{"formula": "BaSn3O4", "case": "sheet", "xc": "GGA-PBEsol", "remark": "doubtful", "valence band maximum below the vacuum level [eV]": 5.34}
{"formula": "In3GaSe3S", "case": "sheet, +0.75% biaxial strain in its plane", "xc": "HSE06@PBE", "valence band maximum below the vacuum level [eV]": 6.44}
{"formula": "Se2 V1", "case": "freestanding sheet", "xc": "HSE", "valence band maximum below the vacuum level [eV]": 6.22}
{"formula": "S1 Se1 Sn1", "case": "freestanding sheet, -1.6% biaxial strain in its plane", "xc": "r2SCAN+rVV10", "remark": "doubtful", "valence band maximum below the vacuum level [eV]": 6.38}